ZnSe (space group R3m, rhombohedral) by GGA-PBEsol -> bulk modulus 65 GPa; vs measured: ZnSe (zincblende, F-43m): bulk modulus = 62 GPa (ultrasonic)
NaNCO (space group R3m), +2.4% biaxial strain in the (0001) plane, other dimensions held by TASK -> hole mass (harmonic mean over directions) 2.421 m_e
Co8Pt (space group I4/mmm), +1% uniaxial strain along [110] by PBEsol+DMFT -> largest lasting moment of a d shell in the paramagnet 0.761 μB, largest instantaneous moment of a d shell 1.622 μB, mass enhancement of the quasiparticles 2.182
PtSn₂TaS₈ (space group P2/m, monoclinic), ε_biax = -0.5% in the (001) plane by rev-vdW-DF2 -> energy relative to the unstrained cell 0.502 meV/atom, mean in-plane stress, positive in tension -0.772 GPa
SnCuSb (space group I4mm, tetragonal) by rVV10 -> density of states within about 0.2 eV of the Fermi level 0.485 states/eV per atom, mean Fermi velocity 7.819 10⁵ m/s
Mn₂BaF₆ (space group P-31m, trigonal), FM configuration by mBEEF -> computed band gap 3.09 eV
Li4CaBi2 (space group R-3m) by DFT-LDA -> electron effective mass 0.32 electron masses
Bi2AlS4I (space group C2/m) by SCAN -> computed band gap 1.58 eV